With ωB97M-V//ωB97X-D3(BJ), we obtain for the gas-phase unimolecular decomposition of the SI₂ cation to SI + I⁺ (remark: not checked against measurements) a dissociation energy at 0 K of 3.10 eV. Calculations on the gas-phase dissociation CH2ClBr⁺ → CH2Br + Cl⁺ with ωB97M-V//ωB97X-D3(BJ) (remark: not checked against measurements) yield a dissociation energy at 0 K of 5.94 eV. With ωB97M-V//ωB97X-D3(BJ), we obtain for the Ta(NH₂)⁺ + O dissociation pathway of isolated TaO(NH₂)⁺ (remark: not checked against measurements; a ground state's spin is unsure) a dissociation energy at 0 K of 7.58 eV. With ωB97M-V//ωB97X-D3(BJ), we obtain for the gas-phase dissociation Si(nPr)Cl2⁺ → SiCl2 + nPr⁺ (rearranged) (remark: not checked against measurements) a dissociation energy at 0 K of 1.99 eV.